Computed values

Crystal; Space group; Case; Functional; Remark; Result
wurtzite aluminum nitride; -; zinc substituting for aluminum next to a vacancy on the nitrogen sublattice (Zn_{Al}–V_{N}), charge +1, spin 1/2, about Cs symmetry, nucleus: Al with 4 N at 1.87 to 1.92 Å, 2.99 Å from the atom with the most spin, mean of 2 alike; DD-PBE0 on HSE06 geometries; "rough, as it's sensitive to the k-mesh; the isotropic part lacks core polarization"; "a_iso(²⁷Al) 10.6 MHz; axial part b of the aluminum-27 hyperfine interaction (A∥ = A_iso + 2b) 0.68 MHz"
rutile germania; P4_2/mnm; gold substituting for germanium (Au_{Ge}), charge +1, atom: Ge with 6 O at 1.85 to 1.90 Å, 3.5 Å from the defect; PBEsol ΔSCF on r2SCAN geometries; such values missed their lab check; change in germanium 2p binding energy from its perfect-crystal value 0.29 eV
rhodium aluminide (RhAl); Pm-3m; tungsten substituting for rhodium (W_{Rh}); optB86b-vdW on r2SCAN geometries; not checked against measurements; solution energy of W relative to bulk W and bulk Rh 2.92 eV
fluorinated monoclinic HfO2(001) surface with 7.6 bridging F atoms per nm²; -; "O atom (bonded to C; one of 4 alike) of intact adsorbed Mo(CO)6, θ = 0.95 nm⁻²"; PBEsol ΔSCF on r2SCAN+rVV10 geometries; "its lab check passed, but had no case like this; one of several forms of this termination; the surface is metastable, as it has a lower form"; "O 1s BE (vs. E_vac of the adsorbate-free surface, one-point calibration to experiment) 539.84 eV; XPS chemical shift of O 1s from the substrate component 3.32 eV"
β-gallium(III) oxide; C2/m; calcium substituting for gallium next to zinc substituting for gallium (Ca_{Ga}–Zn_{Ga}), charge -1, spin 1/2, on the Ga site with 4 O at a mean 1.84 Å and the Ga site with 6 O at a mean 2.00 Å, about C1 symmetry, nucleus: O with 1 Ga at 1.86 Å, 1 Zn at 1.97 Å and 1 Ca at 2.24 Å, with the most spin; HSE06; -; "¹⁷O hyperfine coupling (Axx + Ayy + Azz)/3 -58.9 MHz; uniaxial hyperfine constant b of the oxygen-17 nucleus (A∥ = a + 2b) -123 MHz; ¹⁷O quadrupolar coupling constant CQ -12.8 MHz; nuclear quadrupole coupling asymmetry η 0.43; atomic spin population (Voronoi partitioning) 0.805 electrons; atomic s spin population ρs (PAW sphere) 0.013 electrons"
diamond cubic Si; Fd-3m; Te on Si's site next to interstitial F, charge 0, spin 1/2, about C3v symmetry, nucleus: Si with 1 F at 1.72 Å, 3 Si at 2.36 Å and 1 Te at 2.90 Å, 4.5 Å from the atom with the most spin; r2SCAN on HSE06 geometries; "the cell is far too small for this state; sensitive to the k-mesh; rough, as it's sensitive to the k-mesh; the isotropic part lacks core polarization"; "A_iso(²⁹Si) -32.2 MHz; anisotropic ²⁹Si hyperfine constant b (A∥ = a + 2b) 0.11 MHz"
hydroxylated (0001) slab of wurtzite ZnO (bridging OH: 5.6 nm⁻²); -; "surface O atom (bonded to H and Zn; accepting an H bond from O; 0.6 Å above the adsorbate-free surface's top heavy atom; one of 2 alike) beside intact adsorbed H2O2, θ = 0.92 nm⁻²"; r2SCAN on r2SCAN+rVV10 geometries; "the slab has an unscreened polarization field; at best metastable, as a reacted form is lower; a bond of the surface opens"; "ground-state Bader charge of O -1.26 e; net Bader charge of the core-ionized oxygen atom, core-hole charge included -0.79 e; initial-state ΔBE(O 1s) range across like atoms (max − min) 0.13 eV"
HZO (HfZrO4); Pc; vacancy on the hafnium sublattice (V_{Hf}), total spin moment of 1 μB in the -1 charge state and 0 μB in the -2 charge state; HISS; -; "mass-weighted displacement ΔQ between charge states -1 and -2 2.72 amu^½ Å; maximum displacement of any atom between the q = -1 and q = -2 geometries 0.25 Å"
amorphous In-Ga-Zn oxide (In:Ga:Zn = 3:2:1); -; O atom (neighbours Ga at 2.07 Å (which has 5 O), In at 2.13 Å (6 O), In at 2.16 Å (6 O), In at 2.27 Å (6 O)), defect-free, quenched sample 7, 1 eV broadening, energy scale calibrated to ZnO's measured peak; r2SCAN with half a core hole; "not checked against measurements; a learned potential made the glass"; "O K-edge absorption cross section at the 1st of 2 peaks 0.92 Mb; maximum cross-section σ_max of O K-edge absorption peak 2 of 2 1.05 Mb"
bare GaSb(110); -; "etch step *SbH + HF(g) → F (on 1 Ga) + *SbH-H (HF splitting its H-F bond; once the site has reacted with 1 HF), 1.58 nm² cell"; RPBE//r2SCAN+rVV10; not checked against measurements; "adsorption energy of the pre-reaction complex (negative if exothermic) -0.26 eV; product energy relative to the separated reactants 0.18 eV; lowest-energy-product ΔE for the same dissociation, from separated reactants, bonding may differ from the equation -0.12 eV"
RuF5* dissociation to RuF4* + F* on CH3/Ru(0001) with 5.9 CH3 species/nm²; -; lateral cell area: 1.02 nm²; rev-vdW-DF2; this method missed its lab check on clean surfaces' barriers; "barrier height from the adsorbed reactant to the transition state 0.71 eV; saddle-point energy with respect to the gaseous reactant -3.62 eV; transition-state energy relative to that on the clean surface, both referenced to the gas phase 0.52 eV"
non-crystalline In–Ga–Zn oxide with [In]:[Ga]:[Zn] = 10:1:1; -; "Zn atom (bonded to 4 O; 3.71 Å from the defect) at an O vacancy (charge 0; the missing O was bonded to 4 In; nearest metals In at 1.7 Å, In at 2.0 Å, In at 2.5 Å, In at 2.9 Å and Zn at 3.7 Å)"; r2SCAN; "not checked against measurements; a learned potential made the glass; with the core hole its sign may differ"; "Zn 1s binding energy shift without final-state effects, relative to the Zn average in the defect-free film 0.01 eV; initial-state chemical shift of the Zn 1s XPS binding energy from the same atom's defect-free value 0.00 eV"